MgY2SbPo2 (P-3m1); DFT (PBEsol); resistivity at 300 K of a square wire 8 nm wide: 65.6 μΩ cm
Zr2OsN2 (I4/mmm); DFT (PBEsol); resistivity at 300 K of a square wire 8 nm wide: 57.9 μΩ cm
TiGaAl2 (I4/mmm); DFT (PBEsol); resistivity at 300 K of a square wire 8 nm wide: 29.0 μΩ cm
RaRu2B2 (I4/mmm); DFT (PBEsol); resistivity at 300 K of a square wire 8 nm wide: 116.4 μΩ cm
ThSe (Fm-3m); DFT (PBEsol); resistivity at 300 K of a square wire 8 nm wide: 22.6 μΩ cm
Pd5InSi (P4/mmm); DFT (PBEsol); resistivity at 300 K of a square wire 8 nm wide: 19.9 μΩ cm
C15 Al2Sc (Fd-3m); DFT (PBEsol); resistivity at 300 K of a square wire 8 nm wide: 35.0 μΩ cm
Cu2LaSi2 (I4/mmm); DFT (PBEsol); resistivity at 300 K of a square wire 8 nm wide: 28.6 μΩ cm
Cd2PdMg6 (P-62m); DFT (PBEsol); resistivity at 300 K of a square wire 8 nm wide: 20.8 μΩ cm
Ca2RhH6 (Fm-3m); DFT (PBEsol); resistivity at 300 K of a square wire 8 nm wide: 44.0 μΩ cm
ordered K0.5Li0.5Bi (P4/mmm); DFT (PBEsol); resistivity at 300 K of a square wire 8 nm wide: 23.9 μΩ cm
Al2Rh3Mg2 (I4/mmm); DFT (PBEsol); resistivity at 300 K of a square wire 8 nm wide: 30.9 μΩ cm
fluorite-type ScH2 (Fm-3m); DFT (PBEsol); resistivity at 300 K of a square wire 8 nm wide: 20.0 μΩ cm
PtAu (R-3m); DFT (PBEsol); resistivity at 300 K of a square wire 8 nm wide: 15.0 μΩ cm
SrPdAs (P63/mmc); DFT (PBEsol); resistivity at 300 K of a square wire 8 nm wide: 33.5 μΩ cm
LaPdCuSi2 (I-4m2); DFT (PBEsol); resistivity at 300 K of a square wire 8 nm wide: 18.6 μΩ cm
Li2PdAg2 (R-3m); DFT (PBEsol); resistivity at 300 K of a square wire 8 nm wide: 6.7 μΩ cm
Nb2N3 (P-4m2); DFT (PBEsol); resistivity at 300 K of a square wire 8 nm wide: 45.5 μΩ cm
Pt2CdZn (P4/mmm); DFT (PBEsol); resistivity at 300 K of a square wire 8 nm wide: 14.8 μΩ cm
Hg3AuCaCs (P3m1); DFT (PBEsol); resistivity at 300 K of a square wire 8 nm wide: 43.3 μΩ cm
Hf2MoTc (Fm-3m); DFT (PBEsol); resistivity at 300 K of a square wire 8 nm wide: 21.1 μΩ cm
CsRh2As2 (I4/mmm); DFT (PBEsol); resistivity at 300 K of a square wire 8 nm wide: 34.1 μΩ cm
NiLi3Si (R3m); DFT (PBEsol); resistivity at 300 K of a square wire 8 nm wide: 17.3 μΩ cm
Cu2CsSi (R-3m); DFT (PBEsol); resistivity at 300 K of a square wire 8 nm wide: 26.2 μΩ cm